Simulation summary

[r²SCAN] TiIrZn2 (F-43m), (110) surface, 8.6 Å film: avg. NN distance r_NN = 2.571 Å, distance between the top and bottom atomic planes of the slab = 7.261 Å, separation of the closest pair of atoms = 2.530 Å
[r²SCAN] tetragonal BaPd2Au4 (I4/mmm, no. 139), (1 0 1) surface, slab thickness = 12.9 Å: avg. NN distance r_NN = 2.786 Å, distance between the top and bottom atomic planes of the slab = 11.27 Å, separation of the closest pair of atoms = 2.699 Å
[rVV10] monoclinic MoVSeTe3 (C2/m, no. 12), 2D form, 3-layer: avg. NN distance r_NN = 2.621 Å, thickness t measured between outermost atomic centres = 17.44 Å, average interlayer spacing = 6.883 Å
[HSE06] Sr2ScNbO6 (P21/c), (010) surface, 5.7 Å film: avg. NN distance r_NN = 2.000 Å, distance between the top and bottom atomic planes of the slab = 4.780 Å, separation of the closest pair of atoms = 1.837 Å
[HSE06] triclinic Cs2Rb2AgAu3S2Se2 (P1, no. 1): avg. NN distance r_NN = 2.725 Å, cell length a = 7.869 Å, lattice parameter b = 7.861 Å, unit-cell edge length c = 8.062 Å, average nearest-neighbor distance around Ag (CN = 4) = 2.647 Å, average nearest-neighbor distance around Au (CN = 4) = 2.643 Å
[HSE06] orthorhombic Ca2MgSbBi (Cmc21, no. 36), (1 0 0) surface, slab thickness = 9.4 Å: avg. NN distance r_NN = 2.947 Å, distance between the top and bottom atomic planes of the slab = 7.718 Å, separation of the closest pair of atoms = 2.753 Å
[r²SCAN] hexagonal ScFe6Ge6 (P6/mmm, no. 191), (10-11) surface, slab thickness = 11.3 Å (remark: not the ground state): avg. NN distance r_NN = 2.506 Å, distance between the top and bottom atomic planes of the slab = 10.35 Å, separation of the closest pair of atoms = 2.422 Å
[GGA-PBEsol] monoclinic Fe2PdNi6 (C2/m, no. 12), (0 0 1) surface, slab thickness = 21.4 Å: avg. NN distance r_NN = 2.429 Å, distance between the top and bottom atomic planes of the slab = 20.41 Å, separation of the closest pair of atoms = 2.351 Å
[HSE06] BeTl2SiTe4 (I-42m), (100) surface, 4.2 Å film: avg. NN distance r_NN = 2.703 Å, distance between the top and bottom atomic planes of the slab = 2.643 Å, separation of the closest pair of atoms = 2.504 Å
[r²SCAN] trigonal Mn2Ga2Sn (P-3m1, no. 164), (10-10) surface, slab thickness = 7.5 Å: avg. NN distance r_NN = 2.530 Å, distance between the top and bottom atomic planes of the slab = 6.175 Å, separation of the closest pair of atoms = 2.488 Å
[r²SCAN] orthorhombic HfCoGe (Pnma, no. 62), (1 0 0) surface, slab thickness = 16.0 Å: avg. NN distance r_NN = 2.450 Å, distance between the top and bottom atomic planes of the slab = 15.87 Å, separation of the closest pair of atoms = 2.265 Å
[GGA-PBEsol] tetragonal Co8Au (I4/mmm, no. 139), (0 0 1) surface, slab thickness = 7.1 Å: avg. NN distance r_NN = 2.353 Å, distance between the top and bottom atomic planes of the slab = 5.643 Å, separation of the closest pair of atoms = 2.305 Å
[HSE06] rhombohedral KSnF3 (R-3, no. 148), (10-11) surface, slab thickness = 21.4 Å: avg. NN distance r_NN = 2.188 Å, distance between the top and bottom atomic planes of the slab = 21.11 Å, separation of the closest pair of atoms = 2.032 Å
[GGA-PBEsol] monoclinic Tl5BiSe4 (C2/m, no. 12), (0 1 0) surface, slab thickness = 8.6 Å: avg. NN distance r_NN = 2.878 Å, distance between the top and bottom atomic planes of the slab = 6.632 Å, separation of the closest pair of atoms = 2.707 Å
[r²SCAN] Ir, (3 1 1) surface, slab thickness = 3.5 Å: avg. NN distance r_NN = 2.543 Å, distance between the top and bottom atomic planes of the slab = 2.031 Å, separation of the closest pair of atoms = 2.531 Å
[r²SCAN] tetragonal LaSnSe (P4/nmm, no. 129), (1 0 0) surface, slab thickness = 8.4 Å: avg. NN distance r_NN = 2.878 Å, distance between the top and bottom atomic planes of the slab = 6.806 Å, separation of the closest pair of atoms = 2.828 Å